Simulation summary

We ran HSE06 hybrid DFT on Ag₃Tl₂BiO₆ (silver thallium bismuth oxide) (space group C2/m) ((100) in-plane biaxial strain of +1.6%, no out-of-plane cell relaxation) and found that its ⟨dNN⟩ is 2.160 angstrom, its distance from thallium to the closest atom in its first coordination shell is 2.297 angstrom and its maximum distance from Tl to its first-shell neighbors is 2.316 angstrom.
We ran r2SCAN meta-GGA on Li4Sr3SnPbN6 (space group Cm) (on the lattice of Li4Sr3SnGeN6) and found that its ⟨dNN⟩ is 2.084 angstrom and its avg. NN distance at the Pb site (4 neighbors) is 2.198 angstrom.